Computed values

crystal, theory, remark, migration barrier of the pair of substitutional Al and a vacancy on Cu sites [eV]
aluminum volume diffusion in crystalline fcc copper, DFT-r2SCAN, this method missed its lab check, 0.76